Task: estimate the DFT-PBEsol result for RhGaS (Pmn21).
Answer: Debye temperature from elastic constants 415.7 K

Q: What does DFT (r2SCAN) give for Fr4ZnAs2 (R-3m) (remark: without LO-TO splitting)?
A: The highest-frequency Γ mode without LO–TO splitting is 321 cm^-1.